Calculated properties

Calculations on Si–O bond cleavage in SiF₃-OB(OH)₃⁻ (borosilicate glass cluster model) by H₃PO₄ in aqueous solution (3 additional explicit water molecules, 1 M etchant, associative mechanism) with PBE0-D3(BJ)/SMD//B3LYP-D4 (remark: this method missed its lab check; in ωB97M-V/SMD it lies below a neighboring minimum, so is no barrier from that side) yield a Gibbs free energy of the fourth transition state (2 H transfers) relative to the separated reactants at 25 °C of 7.6 kJ/mol.